GW (G₀W₀@PBE) predicts that ordered Hf0.75Zr0.25O2 (#115) has a theoretical band gap of 6.06 eV.
GGA-PBEsol predicts that stannite copper cadmium tin selenide (#121) (remark: without LO-TO splitting) has a highest zone-center phonon of 225 cm⁻¹.